We ran DFT-LDA on Cd$_4$Mg$_3$ZnO$_8$ [P1, No. 1] and found that its electron effective mass is 0.18 m_e.
We ran r²SCAN on a (001)-oriented surface of PdAgO$_2$ [P2/m, No. 10] (19.6 Å film) and found that its surface energy is 1.0 J/m².